First-principles data

With PBEsol, we obtain for GaAl3NAs3 (R3m, no. 160) a calculated band gap Eg of 0.00 eV.

With HSE12, we obtain for ZrAuAl (F-43m, no. 216) ((001) plane strained biaxially by +2%) a calculated band gap Eg of 0.84 eV.

Calculations on IrSi2 (Cmce, no. 64) with r2SCAN yield a calculated band gap Eg of 0.00 eV.

Calculations on Sr2Ca2I3Br5 (Cm, no. 8) with HSE06+D3 yield a calculated band gap Eg of 5.23 eV.